SevenNet-l3i5 (machine-learned potential) run on strontium tungsten rhenium oxide (Sr2WReO6) in Fm-3m, cubic finished: longitudinal acoustic velocity (polycrystalline average) = 5.124 km/s, v_t (polycrystal) = 1.925 km/s, θ_D from the mean sound velocity = 273.5 K
PET-OMat-S (machine-learned potential) run on Ti in Fm-3m finished: longitudinal acoustic velocity (polycrystalline average) = 5.320 km/s, v_t (polycrystal) = 2.724 km/s, θ_D from the mean sound velocity = 351.7 K [experiment: Ti (P63/mmc): longitudinal speed of sound = 6100 m/s (typical value), Debye temperature = 425 K (calorimetric, low-temperature specific heat); Ti (phase not stated): transverse speed of sound = 3125 m/s (polycrystal, 293 K, isotropic, unbounded solid)]
PET-MAD-S 1.6 (machine-learned potential) run on La4SbBi3 in Pm-3m, cubic finished: longitudinal acoustic velocity (polycrystalline average) = 3.133 km/s, v_t (polycrystal) = 1.813 km/s, θ_D from the mean sound velocity = 180.8 K
PET-OMAD-S (machine-learned potential) run on B1 silicon carbide finished: longitudinal acoustic velocity (polycrystalline average) = 12.54 km/s, v_t (polycrystal) = 8.365 km/s, θ_D from the mean sound velocity = 1349 K [experiment: SiC (3C, F-43m): Debye temperature = 1200 K (300 K); SiC (phase not stated): longitudinal speed of sound = 11.99 km/s (ceramic, armour-grade tile, density 3.152 g/cm3, ultrasonic), transverse speed of sound = 7.27 km/s (approximate)]
PET-MAD-S 1.6 (machine-learned potential) run on Hf4CN3 in Pm-3m, cubic finished: longitudinal acoustic velocity (polycrystalline average) = 5.805 km/s, v_t (polycrystal) = 3.389 km/s, θ_D from the mean sound velocity = 490.8 K
PET-OMat-S (machine-learned potential) run on intermetallic MgGdCo4 in F-43m, cubic (remark: not the ground state) finished: longitudinal acoustic velocity (polycrystalline average) = 4.316 km/s, v_t (polycrystal) = 2.033 km/s, θ_D from the mean sound velocity = 279.6 K
SevenNet-l3i5 (machine-learned potential) run on ordered Cd0.25Zn0.75Te in P-43m, cubic finished: longitudinal acoustic velocity (polycrystalline average) = 3.450 km/s, v_t (polycrystal) = 1.780 km/s, θ_D from the mean sound velocity = 188.5 K
SevenNet-0+D3(BJ) (machine-learned potential) run on PbTaSbO6 in F-43m, cubic finished: longitudinal acoustic velocity (polycrystalline average) = 5.763 km/s, v_t (polycrystal) = 2.742 km/s, θ_D from the mean sound velocity = 382.0 K